- Hf3Zr3TaN8 (R-3m, #166), neutral Zr vacancy defect, relative to the pure elements, supercell of 30 atoms: DFT-PBEsol formation energy E_f 3.76 eV